CuNiAl4Ru4 (P4/m) by PET-OMat-S (machine-learned potential) => elastic Debye temperature 471.5 K
Ca6Sn2O (Fm-3m, #225), neutral oxygen vacancy defect (Vac(O)), supercell size: 36 atoms, reference: pure elements by SevenNet-0 (machine-learned potential) => formation energy 6.8 eV
In2Ga3As2Sb3 (Imm2) by PET-OMAD-S+D3(BJ) (machine-learned potential) => lowest optical phonon at the zone centre (negative if imaginary) 33.02 cm⁻¹
Ru3Rh (Imm2, #44) by DFT-PBEsol => density of states within about 0.2 eV of the Fermi level 0.876 states/eV per atom, mean Fermi velocity 5.252 10⁵ m/s, shear modulus (Hill average) 185.9 GPa, Young's modulus (Hill average) 470.8 GPa, Poisson's ratio (Hill average) 0.267, longitudinal speed of sound in a polycrystal 6.801 km/s